orthorhombic AlGaIn2P4 (Pmm2, no. 25) by PET-OMat-S (machine-learned potential) → atomic volume 23.5 Å³ per atom
TaNbN2 (P321) by PET-OMAD-S (machine-learned potential) → atomic volume 11.3 Å³ per atom